Calculated properties

- rosiaite-type SrSb2O6, bands: hse06, direction: fastest, kelvin: 300, field: 300, length: 50: ensemble Monte Carlo (on r2SCAN's valleys corrected by HSE06) maximum electron drift velocity 1.93 10⁷ cm/s, E-field to attain 90% of max. electron velocity 480 kV/cm, electron drift velocity at 300 kV/cm 1.34 10⁷ cm/s, ensemble-averaged electron energy at a field strength of 300 kV/cm 0.084 eV, mean electron velocity over the first 50 nm of travel (E = 300 kV/cm) 1.30 10⁷ cm/s, Monte Carlo electron mobility along the field 88 cm2/V·s
- AgGaGeSe4 in I-4, bands: hse06, direction: fastest, kelvin: 300, field: 100, length: 50, height: 0.55: ensemble Monte Carlo (on r2SCAN's valleys corrected by HSE06, with an input set by hand) (remark: with an input chosen by hand) maximum electron drift velocity 1.36 10⁷ cm/s, E-field to attain 90% of max. electron velocity 19 kV/cm, field Ep at the maximum of the electron velocity-field characteristic 26 kV/cm, drop in electron drift velocity from its peak to its value at twice the peak field 25 %, electron drift velocity at 100 kV/cm 0.74 10⁷ cm/s, ensemble-averaged electron energy at a field strength of 100 kV/cm 0.577 eV
- MgInAlS4 in Imma, bands: hse06, direction: fastest, kelvin: 300, field: 100, length: 50: ensemble Monte Carlo (on r2SCAN's valleys corrected by HSE06) maximum electron drift velocity 2.27 10⁷ cm/s, E-field to attain 90% of max. electron velocity 68 kV/cm, field Ep at the maximum of the electron velocity-field characteristic 99 kV/cm, drop in electron drift velocity from its peak to its value at twice the peak field 20 %, electron drift velocity at 100 kV/cm 2.27 10⁷ cm/s, ensemble-averaged electron energy at a field strength of 100 kV/cm 0.307 eV
- CdZnS2 in I-42d, bands: hse06, direction: fastest, kelvin: 300, field: 100, length: 50: ensemble Monte Carlo (on r2SCAN's valleys corrected by HSE06) maximum electron drift velocity 1.98 10⁷ cm/s, E-field to attain 90% of max. electron velocity 52 kV/cm, field Ep at the maximum of the electron velocity-field characteristic 66 kV/cm, drop in electron drift velocity from its peak to its value at twice the peak field 35 %, electron drift velocity at 100 kV/cm 1.60 10⁷ cm/s, ensemble-averaged electron energy at a field strength of 100 kV/cm 1.015 eV
- AgGa3As2S2 in P-4m2, bands: hse06, direction: fastest, kelvin: 300, field: 100, length: 50: ensemble Monte Carlo (on r2SCAN's valleys corrected by HSE06) maximum electron drift velocity 1.94 10⁷ cm/s, E-field to attain 90% of max. electron velocity 13 kV/cm, field Ep at the maximum of the electron velocity-field characteristic 17 kV/cm, drop in electron drift velocity from its peak to its value at twice the peak field 29 %, electron drift velocity at 100 kV/cm 0.84 10⁷ cm/s, ensemble-averaged electron energy at a field strength of 100 kV/cm 0.646 eV
- NaBC5 in P-6m2, bands: hse06, direction: fastest, kelvin: 300, field: 100, length: 50: ensemble Monte Carlo (on r2SCAN's valleys corrected by HSE06) maximum electron drift velocity 3.12 10⁷ cm/s, E-field to attain 90% of max. electron velocity 22 kV/cm, drop in electron drift velocity from its peak to its value at twice the peak field 6 %, electron drift velocity at 100 kV/cm 2.92 10⁷ cm/s, ensemble-averaged electron energy at a field strength of 100 kV/cm 0.475 eV, mean electron velocity over the first 50 nm of travel (E = 100 kV/cm) 4.12 10⁷ cm/s
- Li2Ge2S5 in Pmm2, bands: hse06, direction: fastest, kelvin: 300, field: 100, length: 50: ensemble Monte Carlo (on r2SCAN's valleys corrected by HSE06) maximum electron drift velocity 1.86 10⁷ cm/s, electron drift velocity at 100 kV/cm 1.25 10⁷ cm/s, ensemble-averaged electron energy at a field strength of 100 kV/cm 0.060 eV, mean electron velocity over the first 50 nm of travel (E = 100 kV/cm) 1.19 10⁷ cm/s
- HP3-SiS2, bands: hse06, direction: fastest, kelvin: 300, field: 20, length: 50: ensemble Monte Carlo (on r2SCAN's valleys corrected by HSE06) maximum electron drift velocity 1.27 10⁷ cm/s, E-field to attain 90% of max. electron velocity 110 kV/cm, drop in electron drift velocity from its peak to its value at twice the peak field 16 %, electron drift velocity at 20 kV/cm 0.37 10⁷ cm/s, ensemble-averaged electron energy at a field strength of 20 kV/cm 0.043 eV, mean electron velocity over the first 50 nm of travel (E = 20 kV/cm) 0.34 10⁷ cm/s
- GeS2 in Cmc21, bands: hse06, direction: fastest, kelvin: 300, field: 100, length: 50, deformation: 1.41: ensemble Monte Carlo (on r2SCAN's valleys corrected by HSE06, with an input set by hand) (remark: with an input chosen by hand, with couplings borrowed from higher states) maximum electron drift velocity 1.29 10⁷ cm/s, E-field to attain 90% of max. electron velocity 110 kV/cm, drop in electron drift velocity from its peak to its value at twice the peak field 9 %, electron drift velocity at 100 kV/cm 1.14 10⁷ cm/s, ensemble-averaged electron energy at a field strength of 100 kV/cm 0.086 eV, mean electron velocity over the first 50 nm of travel (E = 100 kV/cm) 1.13 10⁷ cm/s
- LiIn2AsS2 in I-4m2, bands: hse06, direction: fastest, kelvin: 300, field: 100, length: 50: ensemble Monte Carlo (on r2SCAN's valleys corrected by HSE06) maximum electron drift velocity 1.94 10⁷ cm/s, E-field to attain 90% of max. electron velocity 33 kV/cm, field Ep at the maximum of the electron velocity-field characteristic 45 kV/cm, drop in electron drift velocity from its peak to its value at twice the peak field 32 %, electron drift velocity at 100 kV/cm 1.23 10⁷ cm/s, ensemble-averaged electron energy at a field strength of 100 kV/cm 0.755 eV
- LaBiO4 in C2/c, bands: hse06, direction: fastest, kelvin: 300, field: 300, length: 50: ensemble Monte Carlo (on r2SCAN's valleys corrected by HSE06) maximum electron drift velocity 1.86 10⁷ cm/s, E-field to attain 90% of max. electron velocity 280 kV/cm, drop in electron drift velocity from its peak to its value at twice the peak field 18 %, electron drift velocity at 300 kV/cm 1.72 10⁷ cm/s, ensemble-averaged electron energy at a field strength of 300 kV/cm 0.144 eV, mean electron velocity over the first 50 nm of travel (E = 300 kV/cm) 1.68 10⁷ cm/s
- In5AsSe6 in C2, bands: hse06, direction: fastest, kelvin: 300, field: 20, length: 50: ensemble Monte Carlo (on r2SCAN's valleys corrected by HSE06) maximum electron drift velocity 1.50 10⁷ cm/s, E-field to attain 90% of max. electron velocity 18 kV/cm, field Ep at the maximum of the electron velocity-field characteristic 23 kV/cm, drop in electron drift velocity from its peak to its value at twice the peak field 34 %, electron drift velocity at 20 kV/cm 1.46 10⁷ cm/s, ensemble-averaged electron energy at a field strength of 20 kV/cm 0.234 eV
- SrIn2O4 in Fd-3m, bands: hse06, direction: fastest, kelvin: 300, field: 300, length: 50: ensemble Monte Carlo (on r2SCAN's valleys corrected by HSE06) (remark: still rising where the simulation ends) maximum electron drift velocity 2.28 10⁷ cm/s
- NaLaCd2Te2S2 in R-3m, bands: r2scan, direction: fastest, kelvin: 300, field: 100, length: 50: Monte Carlo on r2SCAN's valleys maximum electron drift velocity 0.48 10⁷ cm/s, E-field to attain 90% of max. electron velocity 170 kV/cm, drop in electron drift velocity from its peak to its value at twice the peak field 17 %, electron drift velocity at 100 kV/cm 0.38 10⁷ cm/s, ensemble-averaged electron energy at a field strength of 100 kV/cm 0.129 eV, mean electron velocity over the first 50 nm of travel (E = 100 kV/cm) 0.43 10⁷ cm/s
- BeAl2Se4 in I-4, bands: hse06, direction: fastest, kelvin: 300, field: 100, length: 50: ensemble Monte Carlo (on r2SCAN's valleys corrected by HSE06) maximum electron drift velocity 1.23 10⁷ cm/s, E-field to attain 90% of max. electron velocity 98 kV/cm, drop in electron drift velocity from its peak to its value at twice the peak field 14 %, electron drift velocity at 100 kV/cm 1.12 10⁷ cm/s, ensemble-averaged electron energy at a field strength of 100 kV/cm 0.111 eV, mean electron velocity over the first 50 nm of travel (E = 100 kV/cm) 1.12 10⁷ cm/s
- InGaSe3 in Cmc2_1, bands: hse06, direction: fastest, kelvin: 300, field: 100, length: 50: ensemble Monte Carlo (on r2SCAN's valleys corrected by HSE06) maximum electron drift velocity 1.14 10⁷ cm/s, E-field to attain 90% of max. electron velocity 26 kV/cm, field Ep at the maximum of the electron velocity-field characteristic 37 kV/cm, drop in electron drift velocity from its peak to its value at twice the peak field 25 %, electron drift velocity at 100 kV/cm 0.72 10⁷ cm/s, ensemble-averaged electron energy at a field strength of 100 kV/cm 0.447 eV
- Sn3GeO8 in Immm: ensemble Monte Carlo (on r2SCAN's valleys corrected by HSE06) maximum electron drift velocity 2.88 10⁷ cm/s, mean electron velocity over the first 50 nm of travel (E = 300 kV/cm) 2.70 10⁷ cm/s, electron drift velocity at 300 kV/cm 2.82 10⁷ cm/s
- Mg2HgZnTe4 in I-4, bands: hse06, direction: fastest, kelvin: 300, field: 100, length: 50: ensemble Monte Carlo (on r2SCAN's valleys corrected by HSE06) maximum electron drift velocity 1.19 10⁷ cm/s, E-field to attain 90% of max. electron velocity 20 kV/cm, field Ep at the maximum of the electron velocity-field characteristic 28 kV/cm, drop in electron drift velocity from its peak to its value at twice the peak field 24 %, electron drift velocity at 100 kV/cm 0.73 10⁷ cm/s, ensemble-averaged electron energy at a field strength of 100 kV/cm 0.456 eV
- Cd2Si3Se4S4 in P-4, bands: hse06, direction: fastest, kelvin: 300, field: 100, length: 50: ensemble Monte Carlo (on r2SCAN's valleys corrected by HSE06) maximum electron drift velocity 1.07 10⁷ cm/s, E-field to attain 90% of max. electron velocity 120 kV/cm, electron drift velocity at 100 kV/cm 0.91 10⁷ cm/s, ensemble-averaged electron energy at a field strength of 100 kV/cm 0.089 eV, mean electron velocity over the first 50 nm of travel (E = 100 kV/cm) 0.87 10⁷ cm/s, Monte Carlo electron mobility along the field 140 cm2/V·s
- PbMg2O4 in Imma, bands: hse06, direction: fastest, kelvin: 300, field: 100, length: 50: ensemble Monte Carlo (on r2SCAN's valleys corrected by HSE06) maximum electron drift velocity 2.30 10⁷ cm/s, E-field to attain 90% of max. electron velocity 310 kV/cm, electron drift velocity at 100 kV/cm 1.30 10⁷ cm/s, ensemble-averaged electron energy at a field strength of 100 kV/cm 0.059 eV, mean electron velocity over the first 50 nm of travel (E = 100 kV/cm) 1.23 10⁷ cm/s, Monte Carlo electron mobility along the field 300 cm2/V·s
- inverse spinel MgIn2S4 in Imma, bands: hse06, direction: fastest, kelvin: 300, field: 100, length: 50, mass: 0.22, screening: 0.124: ensemble Monte Carlo (on r2SCAN's valleys corrected by HSE06, with an input set by hand) (remark: with an input chosen by hand) maximum electron drift velocity 1.63 10⁷ cm/s, E-field to attain 90% of max. electron velocity 130 kV/cm, field Ep at the maximum of the electron velocity-field characteristic 180 kV/cm, drop in electron drift velocity from its peak to its value at twice the peak field 23 %, electron drift velocity at 100 kV/cm 1.21 10⁷ cm/s, ensemble-averaged electron energy at a field strength of 100 kV/cm 0.084 eV
- CuSi2BS6 in I-42d, bands: hse06, direction: fastest, kelvin: 300, field: 20, length: 50: ensemble Monte Carlo (on r2SCAN's valleys corrected by HSE06) maximum electron drift velocity 1.17 10⁷ cm/s, E-field to attain 90% of max. electron velocity 61 kV/cm, drop in electron drift velocity from its peak to its value at twice the peak field 11 %, electron drift velocity at 20 kV/cm 0.57 10⁷ cm/s, ensemble-averaged electron energy at a field strength of 20 kV/cm 0.049 eV, mean electron velocity over the first 50 nm of travel (E = 20 kV/cm) 0.49 10⁷ cm/s
- BeSiSe3 in Cm, bands: hse06, direction: fastest, kelvin: 300, field: 100, length: 50: ensemble Monte Carlo (on r2SCAN's valleys corrected by HSE06) (remark: with couplings borrowed from higher states, still rising where the simulation ends) maximum electron drift velocity 2.08 10⁷ cm/s
- Zn3GeP2Se2 in P-4m2, bands: hse06, direction: fastest, kelvin: 300, field: 100, length: 50: ensemble Monte Carlo (on r2SCAN's valleys corrected by HSE06) maximum electron drift velocity 1.10 10⁷ cm/s, E-field to attain 90% of max. electron velocity 14 kV/cm, drop in electron drift velocity from its peak to its value at twice the peak field 10 %, electron drift velocity at 100 kV/cm 0.91 10⁷ cm/s, ensemble-averaged electron energy at a field strength of 100 kV/cm 0.264 eV, mean electron velocity over the first 50 nm of travel (E = 100 kV/cm) 1.38 10⁷ cm/s